Computed values

Q: What does rev-vdW-DF2 give for the band of the torsion of OH bonded to Ta (mixed with the Ta-O stretch of OH bonded to Ta; the higher in wavenumber of 2 such; one mode per cell) at the reacting site before the step Ta-O-H* + HfCl4 → Ta-O-HfCl3* + HCl (earlier: TaCl5 binds at O-H and loses Cl as HCl, then H2O replaces the grafted group's Cl with OH, releasing HCl (four times)) on SiO₂(101) (α-cristobalite, 4.9 single silanols/nm²) (computational cell 1.6 nm² in area) (remark: not checked against measurements; less sure, as it couples to atoms that were held)?
A: The infrared intensity (per cell, field normal to the surface) is 19 km/mol.

Task: estimate the PBEsol result for the band of the bend of SiH bonded to three Si (2 modes per cell) beside the reacting site before the step H2O(g) → OH* + H* (at two bonded surface atoms (bare Si and bare Si)) on H-terminated Si(110) (apart from the reaction site) (computational cell 1.3 nm² in area) (remark: not checked against measurements).
Answer: infrared intensity (per cell, field normal to the surface) 0.8 km/mol

Task: estimate the PBEsol result for the band of the wag of CH2 bonded to C and O (mixed with the umbrella of CH3 bonded to C; 3 modes per cell) at the reacting site after the step O-H* + Si(OEt)4 → O-Si(OEt)3* + EtOH on a-InGaZnO₄ surface at a coverage of 6.9 OH/nm² (computational cell 1.2 nm² in area) (remark: not checked against measurements; one small patch, and a learned potential made the glass; the product may have lower forms; rough, from few k-points).
Answer: infrared intensity (per cell, summed over both in-plane directions) 44 km/mol